CaHfO2(OH)2 (space group P21/c); r²SCAN+rVV10; bulk modulus 133 GPa
rhodium germanide (RhGe) (space group Pnma), nonmagnetic calculation; DFT-r2SCAN; bulk modulus 169 GPa
scheelite-type hafnium silicate; DFT-r2SCAN; bulk modulus 257 GPa
BiAl2SbO6 (space group P63); r²SCAN+rVV10; bulk modulus 50 GPa
CaEu2BN3 (space group P4/mmm); DFT-r2SCAN; bulk modulus 82 GPa
vanadium(III) oxyfluoride (VOF) (space group P21/c); DFT-PBE; bulk modulus 143 GPa
EuZn (space group Pm-3m); DFT-r2SCAN; bulk modulus 37 GPa
KIr2As2 (space group I4/mmm); DFT-r2SCAN; bulk modulus 62 GPa